When the Ba2SrAg (010) surface (Pnma, No. 62) (11.1 Å slab) is calculated with HLE17, the density of states within about 0.2 eV of the Fermi energy is 1.567 states/eV per atom.
When TiCoSn (P63/mmc, No. 194) is calculated with r²SCAN+rVV10, the density of states within about 0.2 eV of the Fermi energy is 0.774 states/eV per atom.
When the TaMoSi (10-10) surface (P-62m, No. 189) (17.9 Å slab) is calculated with GGA-PBEsol, the density of states within about 0.2 eV of the Fermi energy is 0.477 states/eV per atom.
We ran r²SCAN+D4 on the (001) surface of CaAlF6 (Fm-3m) (12.1 Å film) and found that its density of states within about 0.2 eV of the Fermi energy is 1.554 states/eV per atom.
We ran HSE on the (001) surface of Ta2Nb9 (C2/m) (6.2 Å film) and found that its density of states within about 0.2 eV of the Fermi energy is 0.725 states/eV per atom.
When a (110) thin film of CaScAu4 (slab thickness of about 10 Å) is calculated with r²SCAN, the density of states within about 0.2 eV of the Fermi energy is 0.553 states/eV per atom.
We ran r²SCAN+SOC on the Pt4Cu5 (001) surface (I4/mmm, No. 139) (7.6 Å slab) and found that its density of states within about 0.2 eV of the Fermi energy is 0.852 states/eV per atom.
When the Co3AuSn2 (10-10) surface (P-3m1, No. 164) (7.5 Å slab) is calculated with DFT-LDA, the density of states within about 0.2 eV of the Fermi energy is 1.444 states/eV per atom, the spin polarization near EF is -54.60 % and the highest spin magnetic moment among all atomic sites is 1.566 Bohr magnetons.
When the YTe2 (100) surface (P4/nmm, No. 129) (11.0 Å slab) is calculated with GGA-PBEsol (remark: doubtful), the density of states within about 0.2 eV of the Fermi energy is 0.395 states/eV per atom.
We ran HSE on the Pt4Cu3Al3 (11-20) surface (P3m1, No. 156) (8.3 Å slab) and found that its density of states within about 0.2 eV of the Fermi energy is 0.245 states/eV per atom.
We ran r²SCAN on the Hf6CuTe2 (10-10) surface (P-62m, No. 189) (13.0 Å slab) and found that its density of states within about 0.2 eV of the Fermi energy is 0.951 states/eV per atom.
When a (10-11) thin film of Mg8Ag6Sn (with a thickness of about 13 Å, orientation given in the ordered crystal's own axes) is calculated with r²SCAN, the density of states within about 0.2 eV of the Fermi energy is 0.388 states/eV per atom.